Simulation summary

Q: What does LDA give for Zn3Cd5SeTe7 (space group Pmm2) (remark: doubtful: it includes the strain energy of another functional's geometry)?
A: The mixing energy relative to Zn₈SeTe₇ and Cd₈SeTe₇ in the Pmm2 structure is 5.145 meV per atom.

Task: estimate the PET-OMat-S (machine-learned potential) result for In₂Pd₈Zn (space group #12).
Answer: lowest q = 0 optical phonon frequency ν_opt (minus sign if imaginary) 67.32 cm-1

Task: estimate the PBEsol+D3 result for KP₂RbZn₂ (space group #164).
Answer: hole effective mass (harmonic mean over directions) 0.177 m₀

Q: What does r2SCAN give for titanium-site zirconium in In₃Ti₂ (space group #83) (1 out of 12)?
A: The density of electronic states g(E) within roughly 0.4 eV on either side of the Fermi level is 0.592 states/eV per atom.